DFT results

## cubic Sc2O3 in Ia-3, F on O's site next to interstitial H
HSE06 results
total magnetisation (charge state +2): 0 μB
total magnetisation (charge state 0): 0 μB
total magnetisation (charge state -1): 1 μB
total magnetisation (charge state -2): 0 μB

## wurtzite GaN in P63mc, C on N's site next to interstitial H
HSE06 results
total magnetisation (charge state 0): 0 μB

## HfZrO4 in Pc, Ti_Hf–Ga_Hf, an ordered alloy
HSE06 results
remark: the host may rearrange around Ga_Hf–Ti_Hf(+2); another spin is within 0.1 eV
total magnetisation (charge state +2): 3 μB

## β-Ga2O3, Ca_Ga–Be_Ga
HSE06 results
total magnetisation (charge state 0): 0 μB
total magnetisation (charge state -1): 1 μB
total magnetisation (charge state -2): 0 μB

## α-quartz SiO2 in P3221, B_Si–B_Si
HSE06 results
remark: the host may rearrange around B_Si–B_Si(0)
total magnetisation (charge state 0): 0 μB

## monoclinic HfO2 in P21/c, In_Hf–Al_Hf
HSE06 results
total magnetisation (charge state -2): 0 μB

## 4H-SiC in P63mc, P on C's site next to interstitial H
HSE06 results
total magnetisation (charge state +2): 0 μB
total magnetisation (charge state 0): 0 μB

## diamond cubic Si in Fd-3m, Se_Si–Ge_Si
HSE06 results
total magnetisation (charge state +2): 0 μB
total magnetisation (charge state +1): 1 μB
total magnetisation (charge state 0): 0 μB

## β-Si3N4 in P63/m, vacancy of N next to interstitial H
HSE06 results
remark: the host may rearrange around v_N–H_i(0)
total magnetisation (charge state 0): 0 μB

## α-quartz GeO2, H_i–Hf_Ge
HSE06 results
remark: the host may rearrange around Hf_Ge–H_i(-1)
total magnetisation (charge state -1): 0 μB

## θ-Al2O3 in C2/m, Si on Al's site next to a vacancy of Al
HSE06 results
remark: the host may rearrange around Si_Al–v_Al(+1); another spin is within 0.1 eV
total magnetisation (charge state +1): 3 μB

## fluorite CaF2, La_Ca–La_Ca
HSE06 results
remark: another spin is within 0.1 eV
total magnetisation (charge state 0): 2 μB

## rhombohedral perovskite LaAlO3, Va_Al–Si_Al
HSE06 results
remark: the host may rearrange around Si_Al–v_Al(+2)
total magnetisation (charge state +2): 2 μB

## C-type Y2O3, Zr_Y defect
HSE06 results
total magnetisation (charge state +1): 0 μB
total magnetisation (charge state 0): 1 μB
total magnetisation (charge state -1): 0 μB

## zincblende InP in F-43m, H_i–O_P
HSE06 results
total magnetisation (charge state +2): 0 μB

## diamond-cubic Ge, O_i–Va_Ge
HSE06 results
total magnetisation (charge state 0): 0 μB
total magnetisation (charge state -1): 1 μB
total magnetisation (charge state -2): 0 μB